First-principles data

Formula & Case & Functional & Remark & Result \\
\hline
single cobalt adatom on Cu(111) whose surface layer is a quarter Au & - & r2SCAN+rVV10 & the added element's arrangement is assumed & d$_{min}$(adatom–Cu) at the saddle point of the lowest-energy hopping path 2.28 Å; adatom z coordinate at the saddle point of the easiest hop, with the clean surface's topmost atom at z = 0 1.75 Å; q$_{Bader}$(TS), lowest-barrier hop 0.33 e; abs(μ$_{spin}$) on the adatom (Hirshfeld, easiest-hop saddle) 2.13 μ_B \\
gaseous NiO2 & name: nickel dioxide & G0W0@ωB97X-D3(BJ)//ωB97X-D3(BJ) & not checked against measurements; a ground state's spin is unsure & binding energy of occupied level 7 counted down from the HOMO, degenerate levels counted once 12.5 eV; binding energy of occupied level 8 counted down from the HOMO, degenerate levels counted once 12.7 eV; binding energy of occupied level 9 counted down from the HOMO, degenerate levels counted once 13.2 eV; binding energy of occupied level 10 counted down from the HOMO, degenerate levels counted once 13.4 eV; binding energy of occupied level 11 counted down from the HOMO, degenerate levels counted once 14.2 eV; binding energy of occupied level 12 counted down from the HOMO, degenerate levels counted once 14.6 eV \\
clean InAs(001)-β2(2×4) & reaction Zn(C2H5)2(g) → ZnC2H5* + C2H5* (dissociative adsorption; ZnC2H5 goes to the As atom and C2H5 to the In atom) at a threefold atom at the trench's edge and the dimer atom that it bears (bare In and bare As), cell cross-section 2.96 nm² parallel to the surface & r2SCAN+rVV10 & this method missed its lab check on barriers & ΔE‡ (from the adsorbed state) 0.38 eV; ΔE‡ measured from the infinitely separated reactants -0.70 eV; barrier for the reverse reaction 0.51 eV; overall barrier height, largest energy difference between any state and a later, higher one 0.38 eV \\
CH$_{2}$ on CO/Mo(110) at a precoverage of 12.5 CO/nm² & 1.12 nm² of surface per periodic cell & optB88-vdW//rev-vdW-DF2 & the same calculation in rev-vdW-DF2 missed its lab check on clean surfaces & formation energy ΔE$_{f}$ with respect to gaseous CH$_{4}$ and H$_{2}$ 1.20 eV; shift in adsorption energy vs. the clean surface (positive if weaker) 0.90 eV \\
a-GaZnO (Ga:Zn = 1:2) & O atom (bonded to 1 Ga and 3 Zn at 1.88 to 2.15 Å) (the lower in coupling of 2 such), undefected host, quenched structure no. 3 & r2SCAN with semicore states & such values missed their lab check; a learned potential made the glass & ¹⁷O quadrupole coupling constant (C_Q) -2.66 MHz \\
gas-phase dissociation ZrCl3(dmae) → ZrCl3 + dmae & dmae: 2-dimethylaminoethoxo & PBE0-D3(BJ)//ωB97X-D3(BJ) & not checked against measurements & BDE at 0 K 5.33 eV \\
Ru(cymene)(chd) adsorbed on Ru(10-15) precovered with 0.6 cymene per nm² & 1.69 nm² cell, chd: 1,3-cyclohexadiene, cymene: p-cymene & optB88-vdW//rev-vdW-DF2 & the same calculation in rev-vdW-DF2 missed its lab check on clean surfaces; an adsorbate's ring lies on the surface, and has nearly left its metal; it may split as it lands; the search may have missed a lower arrangement of the layer & energy of adsorption (negative = exothermic) -5.05 eV; shift in adsorption energy vs. the clean surface (positive if weaker) 0.46 eV \\
a-InGaZnO (In:Ga:Zn = 1:2:1) & Ga atom (bonded to 4 O at 1.80 to 1.85 Å), undefected host, quenched structure no. 5 & r2SCAN with semicore states & such values missed their lab check; a learned potential made the glass; the sign means little, as η is near 1 & ⁷¹Ga quadrupole coupling C_Q (eQV_zz/h) 7.3 MHz \\